NaSmSe2 (R-3m): calculated and measured properties

### Lattice constant a
| source | value | notes |
|---|---|---|
| PBEsol | 4.205 Å | calculated |
| measured | 4.202 Å | α-NaFeO2 type, hexagonal axes |

### Lattice constant c
| source | value | notes |
|---|---|---|
| PBEsol | 20.39 Å | calculated |
| measured | 20.8 Å | α-NaFeO2 type, hexagonal axes |